1. Pt5Cu3 in R-3m: AM05 DOS within ~0.4 eV of E_F 0.787 states/eV per atom
2. Sn4Si4C3Ge5 in P1, As substituting for Ge (site 1 of 5), 1 in 10: r²SCAN DOS within ~0.4 eV of E_F 0.141 states/eV per atom